DFT results

At the PBEsol+D3(BJ) level, the neutral germanium vacancy in tetragonal Cd<sub>2</sub>SiGeAs<sub>4</sub> (space group I-4, #82) (32-site supercell, all Δμ = 0 relative to the elemental phases) (remark: doubtful: it includes the strain energy of another functional's geometry) shows a formation energy E<sub>f</sub> of 3.2 eV. According to SevenNet-l3i5 (machine-learned potential), the neutral nitrogen vacancy (site 1 of 2) in rhombohedral Li<sub>16</sub>Nb<sub>2</sub>N<sub>8</sub>O (space group R-3, #148) (27-site supercell, all Δμ = 0 relative to the elemental phases) has a formation energy E<sub>f</sub> of 4.2 eV. According to PBE, the (100) surface of alpha-cristobalite SiO2 (space group P41212) (5.1 Å film) has an EA of 2.9 eV. When SiO2 (phase not stated) is measured, the electron affinity is 0.9 eV. At the PBEsol level, the (100) facet of orthorhombic ZrTiO<sub>4</sub> (space group Pmn2<sub>1</sub>, #31) (t<sub>film</sub> = 7.8 Å) shows an EA of 3.5 eV. At the r²SCAN level, rhombohedral MgZnSe<sub>2</sub> (space group R3m, #160) shows a V/N of 24 A^3/atom. At the PBEsol level, the (010) surface of HfO2 (space group Pca21) (10.0 Å film) shows an EA of 3.5 eV. Measurements on HfO2 (phase not stated) find an electron affinity of 2.5 eV. According to HSE06@PBE, the (001) facet of monoclinic SiGe (space group C2/c, #15) (8.3 Å layer with hydrogen surface passivation) has an EA of 3.2 eV. According to PBEsol, the (001) facet of cubic CdO (space group Fm-3m, #225) (t<sub>film</sub> = 7.1 Å) (remark: doubtful) has a workfunction of 4.9 eV. At the PBEsol level, Nb7W (space group Im-3m) (remark: doubtful) shows a ΔE<sub>mix</sub> vs. Im-3m Nb and Im-3m W of -5.876 meV/atom. According to PBEsol, the (11-20) facet of trigonal B<sub>3</sub>BiAsSb (space group P3m1, #156) (t<sub>film</sub> = 3.7 Å) has a VBM depth below vacuum of 4.9 eV. According to PBEsol, the (0001) surface of C40 TaSi2 (space group P6222) (10.9 Å film) (remark: doubtful: it includes the strain energy of another functional's geometry) has a surface energy per unit area of 2.6 J/m2. At the PBE level, the (110) facet of tetragonal TaTiC<sub>2</sub> (space group P4/mmm, #123) (t<sub>film</sub> = 11.0 Å) shows a surface energy per unit area of 1.6 J/m2. According to PBEsol, the (11-20) facet of CuPt-ordered InAlP<sub>2</sub> (t<sub>film</sub> = 8.1 Å) has an EA of 4.1 eV. According to RPBE, the (010) surface of NbVO5 (space group Cm) (5.6 Å film) has an EA of 4.8 eV. According to PBE+D3(BJ), hexagonal FeTaS<sub>4</sub> (space group P-6m2, #187) has an a-axis lattice constant of 3.238 Å and a cell parameter along the c axis of 11.45 Å. According to r²SCAN, the (11-20) facet of trigonal PtNiAl<sub>3</sub> (space group P3m1, #156) (t<sub>film</sub> = 6.2 Å) has a ⟨d<sub>NN</sub>⟩ of 2.448 Å, a slab thickness d between the centres of the outermost atoms of 4.184 Å and a min. internuclear distance of 2.376 Å. At the PBE level, the (110) facet of orthorhombic YAlSi (space group Cmcm, #63) (t<sub>film</sub> = 14.9 Å) shows a D(E) averaged from about 0.2 eV below to about 0.2 eV above E<sub>F</sub> of 0.458 states/eV per atom. At the MACE-MPA-0 (machine-learned potential) level, the (010) surface of Cs2O6BrCl (space group Cm) (9.6 Å film) shows a surface energy per unit area of 0.2 J/m2. According to optB88-vdW, a sheet of GeBiSbTe4 (space group R3m) (1 layer) has a calculated E<sub>gap</sub> of 0.3 eV. Measurements on bulk GeBiSbTe4 (trigonal, R-3m) find a band gap of 0.2 eV. At the PBE level, N substituting for S (next to 1 Mo and 2 Re) in MoReS2Te2 (space group Imm2) (12.5% N) (remark: doubtful: the average over energy may be far from the value at the Fermi level itself, and can even change the other way) shows a D(E) averaged from about 0.4 eV below to about 0.4 eV above E<sub>F</sub> of 0.456 states/eV per atom. According to r2SCAN+D3(BJ), antimony on the hafnium site in monoclinic HfZrS<sub>4</sub> (space group P2/m, #10) (1-in-4 replacement) has a substitution energy of 5.3 eV. At the RPBE level, the (11-20) facet of hexagonal Ti<sub>2</sub>NBr (space group P-6m2, #187) (t<sub>film</sub> = 9.3 Å) shows a D(E) averaged from about 0.2 eV below to about 0.2 eV above E<sub>F</sub> of 0.801 states/eV per atom. According to HSEsol, the (11-20) facet of trigonal TiSiC<sub>2</sub> (space group P3m1, #156) (t<sub>film</sub> = 9.7 Å) has a calculated minimum direct band gap of 1.746 eV. According to vdW-DF-cx, the (100) facet of tetragonal LaIr<sub>2</sub>Si<sub>2</sub> (space group I4/mmm, #139) (t<sub>film</sub> = 8.3 Å) (remark: doubtful: it includes the strain energy of another functional's geometry) has a surface energy per unit area of 2.2 J/m2. At the PBE level, the (110) facet of tetragonal TiTaO<sub>4</sub> (space group I4<sub>1</sub>md, #109) (t<sub>film</sub> = 7.1 Å) shows a surface energy per unit area of 0.8 J/m2. According to PBE, rhombohedral Zr<sub>3</sub>Si<sub>3</sub>N<sub>8</sub> (space group R3, #146) has an electron effective mass of 1.07 m0. According to r²SCAN, carbon on the nitrogen site (next to 6 Ti) in tetragonal HfTi<sub>3</sub>N<sub>4</sub> (space group P4/mmm, #123) (x_C = 6.25%) has a D(E) averaged from about 0.4 eV below to about 0.4 eV above E<sub>F</sub> of 0.392 states/eV per atom. According to HSE06@PBE, monoclinic YGaO<sub>3</sub> (space group C2/m, #12) has a calculated E<sub>gap</sub> of 4.7 eV. At the PBE level, orthorhombic AuPb<sub>2</sub>Sn<sub>2</sub> (space group Aea2, #41) shows a V/N of 28 A^3/atom. At the r²SCAN level, monoclinic SbSI (space group P2<sub>1</sub>/m, #11) shows a calculated E<sub>gap</sub> of 1.6 eV. In experiments on SbSI (phase not stated), the band gap is 1.84 eV (indirect, microrods). At the PBE level, monoclinic ZrSiN<sub>2</sub>O (space group Cc, #9) shows a calculated E<sub>gap</sub> of 3.3 eV. At the PBEsol level, Fe2PtPd (space group Pmmm) shows an a-axis lattice constant of 2.677 Å, a b of 3.709 Å, a cell parameter along the c axis of 5.364 Å, a mass density of 12.88 g/cm³, a ⟨d<sub>NN</sub>⟩ of 2.649 Å and a min. internuclear distance of 2.646 Å.